transition-state theory on HSE06-D3(BJ)//r²SCAN+rVV10 gives the reaction [C4H9O3P]H* + HfCl4 → [C4H9O3P]HfCl3* + HCl at a full inhibitor layer of butylphosphonic acid (bound by BuPO3H2 + OH* → PC4H10O3* + H2O; 4.7 per nm²) on amorphous Ta2O5 surface with an OH density of 4.7 nm⁻² (supercell area 1.27 nm², p_gas = 10 Pa) (remark: not checked against measurements; one patch of a glass that a learned potential made; the slab has a lower form; with estimated vibrations) an Arrhenius activation energy for reaction from the adsorbed state (250 °C) of 0.88 eV, a lg(k/s⁻¹) for the reaction starting from the adsorbed state, 250 °C of 2.9 and a log10 of the reaction probability per impingement at T = 250 °C of -9.0.
optB88-vdW//rev-vdW-DF2 predicts that AlH3(N(CH3)3)(a) → AlH2(N(CH3)3)(a) + H(a) on rhodium(111) (remark: this method puts whole depositions too far uphill) has a ΔE_rxn (species adsorbed separately) of -0.08 eV.
PBEsol + Boltzmann transport with a constant mean free path gives YRu2Si2 in I4/mmm (r2SCAN structure) (remark: the same calculation in r2SCAN missed its lab check) a 295 K Hall concentration (unsigned, from the mean Hall coefficient) of 4.50 ×10²² cm⁻³ and a μH/λ at 295 K (mean free path λ in nm) of 1.07 cm² V⁻¹ s⁻¹.
LDA gives o-Hf0.75Zr0.25O2 (Pca2₁, polar) (zero external stress, one special quasi-random Hf24Zr8O64 cell, domain-wall-free switching with interchange of the spacer and polar layers) (remark: the same calculation in r2SCAN+rVV10 missed its lab check; another path to the same state is lower; real films switch at far lower fields) a forward-switching intrinsic Ec, from the steepest gradient of the energy–polarization path of 22.2 MV/cm and an Ec (intrinsic, max. path slope, backward) of 22.2 MV/cm.
ωB97M(2)//PBE0-D3(BJ) predicts that the gas-phase reaction BMe3(PH3) → BMe3 + PH3 (remark: this method missed its lab check) has a bond dissociation enthalpy, ΔH_298 of 8.9 kJ mol⁻¹.
r²SCAN on HSE06 geometries gives a substitutional Co impurity at the In site in c-In2O3 (charge 0, spin 2, on the In site with 6 O at a mean 2.18 Å, about S6 symmetry, nucleus: O with 4 In at 2.14 to 2.21 Å, 4.52 Å from the atom with the most spin, mean of 6 alike) (remark: in a test radical the isotropic part was over 25% off the all-electron value) a ¹⁷O hyperfine coupling (Axx + Ayy + Azz)/3 of -0.56 MHz and an A_dip(¹⁷O) (A∥ = A_iso + 2A_dip) of -0.36 MHz.
DD-r²SCAN predicts that Co on Ga's site in InGaZnO4 in P2/m (with its cations ordered, net spin 4 μB at charge 0 and 3 μB at charge -1) (remark: such values missed their lab check) has a luminescence band width at 0 K for capture of a hole by the defect with charge -1 of 0.51 eV.
LDA on r²SCAN+rVV10 geometries predicts that a t-Hf0.5Zr0.5O2 (100) slab in vacuum (P42/nmc, 8 cation layers) (orientation given in the axes of a 3.6 × 3.6 × 5.2 Å cell, Hf planes alternating with Zr planes, 2 H2O per surface, in-plane cell area 37 Å²) (remark: the same calculation in r2SCAN+rVV10 missed its lab check) has a surface energy per unit area (mean of both faces, relative to the crystal and free H2O at 0 K) of 0.0 J/m2.
r²SCAN + T-matrix and Boltzmann transport predicts that Pt on Al's site in wurtzite AlN in P63mc (charge -3, Pt relaxed off the site, no free-carrier scattering, 1e20 defects/cm³, averaged over directions) (remark: this method missed its lab check on dopants that give free carriers; the defect's scattering is probably a little low) has a phonon thermal conductivity at 300 K with defect-induced force-constant changes but no mass difference of 127 W m-1 K-1.
r²SCAN+rVV10//rev-vdW-DF2 gives SiClN(CH3)2(a) → SiN(CH3)2(a) + Cl(a) on NiSi(111)-Ni/Si (remark: not checked against measurements; the surface itself rearranges) a ΔE_rxn (species adsorbed separately) of -0.46 eV.
RPBE//r²SCAN+rVV10 gives the reaction HfCp2Me2 → Hf(C5H5)Me2* + C5H5* (HfCp2Me2 = bis(cyclopentadienyl)dimethylhafnium) on bare Pt(111) surface (cell footprint 1.07 nm²) (remark: r2SCAN+rVV10 missed its lab check on barriers; a higher saddle may lie on the way; its electronic state is in doubt) a ΔE‡ relative to the separated reactants of 1.13 eV.
scalar-relativistic r²SCAN predicts that an isolated neutral Pd–Ag atom pair (lowest-energy state found, with respect to the isolated atoms) (remark: not checked against measurements) has a V(r = 1.4 Å) of 39.52 eV, a V(r = 1.5 Å) of 25.03 eV, a V(r = 1.6 Å) of 15.47 eV, a V(r = 1.8 Å) of 5.163 eV, a V(r = 2 Å) of 0.871 eV and a V(r = 2.2 Å) of -0.845 eV.
optB88-vdW//rev-vdW-DF2 gives the reaction Ru(hfac)2* → Ru(CF3C(O)CC(CF3)O)(hfac)* + H* on Ru(0001) (hfac: hexafluoroacetylacetonate) (remark: this method puts whole depositions too far uphill) a ΔE_rxn (species adsorbed separately) of 0.20 eV.
RPBE on rescaled r²SCAN geometries gives a freestanding (111) thin film (t = 1.11 nm) of Ir in Fm-3m, no. 225 (5-monolayer film, J ∥ [10-1], 300 K) (remark: not checked against measurements) a ballistic electrical conductance per unit transverse length of 26.0 G₀/nm, an area-normalized ballistic conductance of 1.79 ×10¹⁵ S/m², a conductance per unit cross section relative to bulk in the ballistic limit of 0.900 and a σ/σ_bulk in the constant relaxation time approximation with τ = τ_bulk of 0.741.
B2GP-PLYP-D3(BJ)//ωB97X-D3(BJ) gives the gas-phase dissociative ionization e⁻ + InH2(NHMe) → InH2⁺ + NHMe + 2 e⁻ (remark: not checked against measurements) a 0 K thermochemical threshold energy of 9.64 eV.
r²SCAN+rVV10 gives the reaction SiH2Cl2(g) → SiHCl2* + H* (dissociative adsorption; SiHCl2 goes to the C atom and H to the Si atom) at an atom of a step's edge and the lower terrace's nearest (bare C and bare Si) on otherwise hydrogen-terminated 4H-SiC(0001) surface with steps one bilayer high (cell cross-section 2.62 nm² parallel to the surface) (remark: not checked against measurements) a binding energy before reaction (negative if bound) of -0.38 eV and a reaction energy ΔE, separated reactants → product of -3.26 eV.
LDA on r²SCAN+rVV10 geometries predicts that a metal–ferroelectric–metal stack (P4mm PbTiO3 (001) film, RhAl (001) electrodes with Rh termination, short-circuited) (16 cation planes thick, ending in TiO2 below and PbO above, CsCl-type RhAl strained to fit the film, abrupt single-domain model, polarized away from the top interface) (remark: the same calculation in HSE06 missed its lab check; the electrode is strained by up to 7.8%; carriers spilled into the film in r2SCAN+rVV10, so barriers and fields reflect a pinned band edge, not the interface) has an electron injection barrier at the electrode from which the polarization points away of 0.66 eV, a Φn (P pointing toward the interface) of -0.35 eV, a p-type Schottky barrier with polarisation pointing away from the interface of 0.93 eV and a φBp at the interface where P points from the film into the electrode of 1.94 eV.
HSE06 predicts that an Au interstitial defect in monoclinic HfO2 (charge 0, spin 1/2, about C1 symmetry, nucleus: O with 3 Hf at 2.15 to 2.31 Å and 1 Au at 2.17 Å, 2.17 Å from the atom with the most spin) (remark: this charge is never the stable one) has a ¹⁷O hyperfine coupling (Axx + Ayy + Azz)/3 of -25.2 MHz, an A_dip(¹⁷O) (A∥ = A_iso + 2A_dip) of -12.4 MHz, an eQV_zz/h at the ¹⁷O nucleus of -2.97 MHz, a ηQ of 0.49, an integrated spin magnetization in the atom's Voronoi volume of 0.068 electrons and a s-projected spin magnetization within the atom's PAW sphere of 0.003 electrons.
RPBE//rev-vdW-DF2 gives BH2N(CH3)2(ads) → BHN(CH3)2(ads) + H(ads) on the Mo(111) surface (remark: not checked against measurements) a ΔE_rxn (species adsorbed separately) of -0.29 eV.
ωB97X-D3(BJ) gives gaseous SbH2(iPr)⁻ (doublet, anion of: dihydrido(isopropyl)antimony) (remark: the ion is at best metastable) a center-to-ligand d_min(Sb–H) of 1.733 Å, a largest Sb–H separation between centre and ligand of 1.825 Å, a r(Sb-C) (center to ligand) of 2.371 Å, a θ_min(C–Sb–H) of 82 deg, a largest C–Sb–H bond angle of 137 deg and a H–Sb–H valence angle of 85 deg.
RPBE gives tungsten at the coincidence-lattice interface between Ru(0001) and the Si-terminated (111) face of cubic 3C-SiC (A = 0.76 nm² per solute, coincidence lattice of 4:3 surface meshes, azimuthal rotation 30°, SiC strained by 1.4% and 1.4%) (remark: the same calculation in r2SCAN missed its lab check; an idealized interface, with no sites tried inside the SiC; includes a transfer of charge that parted faces wouldn't have) a Δ(2γ_int) per solute atom in the Rice-Wang model, solute on the SiC fracture surface (negative = embrittling) of 2.66 eV.
r²SCAN+rVV10 predicts that one Au atom on unsupported monolayer 1H-MoS2 with a 21.8° tilt boundary of pentagon-heptagon pairs, Mo-Mo bonded (where the adatom comes to rest) (remark: this method missed its lab check) has a distance from the sheet's mid-plane of 2.34 Å.
r²SCAN-D4//ωB97X-D3(BJ) gives the gas-phase dissociation AlMe2(OSiMe3) → AlMe(OSiMe3) + CH3 (remark: not checked against measurements) a BDE at 0 K of 3.25 eV.
ωB97M-V/SMD//B3LYP-D4 gives the second transition state in the aqueous cleavage of the Si-Si bond of Si(SiH3)F2-SiH3 (a cluster model of silicon) by water (helped by F⁻) (3 further explicit waters, etchant at 1 mol/L, associative path; at this point: Si-Si breaks) a Si-Si WBO (bond to leaving group) of 0.08, a partial charge on the central Si from IAO population analysis of 1.60 e and an intrinsic atomic orbital (IAO) charge of the departing silicon of -0.30 e.